{"compound": "ScGaSiO5", "space_group": "P4mm", "method": "r²SCAN", "ΔH_f [eV/atom]": -2.7}
{"compound": "BiNi3O6", "space_group": "P-31c", "method": "r²SCAN+U+rVV10", "ΔH_f [eV/atom]": -1.1}
{"compound": "Y4MnN5", "space_group": "P3m1", "method": "r²SCAN", "ΔH_f [eV/atom]": -1.7}
{"compound": "CoNiIr3In2", "space_group": "Cm", "method": "r²SCAN", "ΔH_f [eV/atom]": 0.1}